hydroxylated (-111) face of monoclinic-phase HfO2 bearing 2.3 terminal and 2.3 bridging OH groups per square nanometer, surface Hf atom (bonded to 6 O, and to O of the adsorbate; 1.6 Å below the adsorbate-free surface's top heavy atom) beside the adsorbed product of the step O-Sn(NMe2)3* + H2O → O-Sn(NMe2)2(OH)* + HNMe2 (earlier: Sn(NMe2)4 binds at O-H and loses NMe2 as HNMe2), areal coverage of 0.76 per square nanometer / r2SCAN ΔSCF on r2SCAN+rVV10 geometries (remark: its lab check passed, but had no case like this; the product may have lower forms; less sure for a transition metal in a compound) / core-level Hf 4f7/2 binding-energy shift (relative to the substrate's own line) 0.19 eV / initial-state part of the Hf 4f7/2 shift (relative to the substrate's own line) 0.06 eV / final-state (screening) part of the Hf 4f7/2 shift (relative to the substrate's own line) 0.13 eV